DFT results

[DFT-r2SCAN] amorphous 2:1:3 indium-gallium-zinc oxide, In atom (bonded to 5 O; 3.85 Å from the defect) at an O vacancy holding one H (charge -1; as H on metal; the missing O was bonded to 1 In and 3 Zn; nearest metals In at 1.6 Å, Zn at 2.0 Å, Zn at 2.0 Å, Zn at 2.2 Å and Zn at 3.1 Å) (remark: not checked against measurements; a learned potential made the glass; it may ionize in a larger cell; metals trap two of the electrons, and in HSE06 such forms are almost never as stable as charge +1; without the cell's charged background, about 0.2 eV higher per unit of positive charge; with the core hole its sign may differ): initial-state In 1s core-level shift (CLS) from the mean In binding energy in the defect-free film = 0.19 eV, defect-induced initial-state shift in the In 1s binding energy of the same atom = -0.03 eV
[r²SCAN on HSE06 geometries] monoclinic Ga2O3, In_Ga-Va_Ga associate, charge -1, spin 1, on the Ga site with 4 O at a mean 1.84 Å and the Ga site with 6 O at a mean 2.00 Å, about Cs symmetry, nucleus: O with 4 Ga at 1.87 to 2.09 Å, 2.74 Å from the atom with the most spin, mean of 2 alike: nuclear quadrupole coupling constant of ¹⁷O = -2.03 MHz, integrated spin magnetization in the atom's Voronoi volume = 0.031 electrons